Calculated properties

compound & symmetry & system & functional & remark & result \\
\hline
H$_3$PO$_4$-assisted hydrolysis of the Si-O bond of SiF$_3$-OH in aqueous solution & - & microsolvated by 3 extra waters, 1 mol/L etchant, associative route & ωB97M-V/SMD//B3LYP-D4 & this method missed its lab check; the change with temperature is unreliable & overall free-energy barrier ΔG‡ (80 °C, largest climb from the reactants or any earlier minimum) 52.4 kJ mol⁻¹; log10 of the Eyring rate constant per bond (s⁻¹) at 80 °C and 1 M etchant 5.1; overall free-energy barrier ΔG‡ (160 °C, largest climb from the reactants or any earlier minimum) 69.2 kJ mol⁻¹; log10 of the Eyring rate constant per bond (s⁻¹) at 160 °C and 1 M etchant 4.6 \\
fivefold site on the (01-12) surface of GaF$_3$ & - & ligand transfer F* + HCOOH → HCOO* + HF, which hands HCOO to a top Ga atom (originally bonded to 5 F), periodic surface cell, 2.01 nm² in area & transition-state theory on rev-vdW-DF2//r2SCAN+rVV10 & r2SCAN+rVV10 missed its lab check on barriers; a lower path may exist & lg(k/s⁻¹) at 150 °C, reactant already adsorbed -1.5; lg(k/s⁻¹) at 250 °C, reactant already adsorbed 1.2; lg(k/s⁻¹) at 350 °C, reactant already adsorbed 2.9 \\
hydroxylated alpha-phase Al$_2$O$_3$ (0001) with 15.3 × 10¹⁴ bridging OH groups per cm² & - & Cr atom (in C5CrO5; bonded to 5 C, and to O of the surface) of the adsorbed product of the step Cr(CO)6 → Cr(CO)5* + CO, at a coverage of 0.73/nm² & HSE06 ΔSCF on r2SCAN+rVV10 geometries & its lab check passed, but had no case like this; its calibration, in a metal, may not carry over; the product may have lower forms; less sure for a transition metal in a compound & binding energy E$_b$ of the chromium 2p3/2 level with respect to the vacuum level of the surface without adsorbates (calibrated to one measured line) 579.65 eV \\
In-Ga-Zn oxide (amorphous, 5:1:6 metal atomic ratio) & - & O atom (neighbours Ga at 1.86 Å (which has 3 O), Zn at 1.96 Å (4 O), Zn at 2.02 Å (5 O), Zn at 2.03 Å (5 O); 2.9 Å from the defect) at an O vacancy (charge 0; the missing O was bonded to 1 In, 1 Ga and 2 Zn; nearest metals Ga at 1.4 Å, Zn at 1.6 Å, Zn at 1.7 Å, In at 2.7 Å and Zn at 3.3 Å), 1 eV broadening applied, energy calibrant: measured ZnO peak & r2SCAN with half a core hole & not checked against measurements; a learned potential made the glass & cross-section at the top of the only O K-edge NEXAFS peak 1.48 Mb \\
gas-phase dissociation PH(NEt2)2 → P(NEt2)2 + H & - & - & r2SCAN-D4//ωB97X-D3(BJ) & not checked against measurements & BDE(0 K) 3.01 eV \\
amorphous In-Ga oxide (In:Ga = 1:2) & - & O atom (neighbours Ga at 1.82 Å (which has 4 O), Ga at 1.87 Å (4 O), In at 2.14 Å (5 O)), defect-free, quenched sample 7, 1 eV broadening, energy scale calibrated to ZnO's measured peak & r2SCAN with half a core hole & not checked against measurements; a learned potential made the glass & cross section at the 1st of 2 maxima in the O K-edge NEXAFS spectrum 1.11 Mb; σ$_{peak}$ (O K-edge, 2nd of 2 peaks) 1.19 Mb \\
In-Ga-Zn oxide (amorphous, 1:4:1 metal atomic ratio) & - & O atom (bonded to 1 In and 2 Ga; 2.61 Å from the defect) at an O vacancy holding one H (charge -1; as H on metal; the missing O was bonded to 1 In and 2 Ga; nearest metals In at 1.8 Å, Ga at 1.8 Å, Ga at 2.4 Å, Ga at 3.2 Å and Ga at 3.3 Å) & DFT (r2SCAN) & not checked against measurements; a learned potential made the glass; metals trap two of the electrons, and in HSE06 such forms are almost never as stable as charge +1; without the cell's charged background, about 0.2 eV higher per unit of positive charge; with the core hole its sign may differ & initial-state oxygen 1s core-electron binding energy minus its mean value in the film without defects 0.12 eV; O 1s binding energy shift without final-state effects, relative to the same atom in the absence of the defect -0.19 eV \\
tetragonal SrTiO3 & I4/mcm & Os on Ti's site, charge -1, spin 1/2, about C4h symmetry, nucleus: O with 1 Ti at 1.90 Å, 1 Os at 1.99 Å and 2 Sr at 2.70 Å, 1.99 Å from the atom with the most spin, mean of 4 alike & hybrid DFT (HSE06) & some of the distortion may be the host's own & ¹⁷O A$_{iso}$ -0.90 MHz; anisotropic part b of the ¹⁷O hyperfine interaction (A∥ = a$_{iso}$ + 2b) -6.76 MHz; ¹⁷O nuclear quadrupole coupling e²Qq/h -3.13 MHz; quadrupole asymmetry parameter 0.19; Voronoi spin population of the atom 0.058 electrons; integrated p spin density inside the atomic PAW sphere 0.032 electrons \\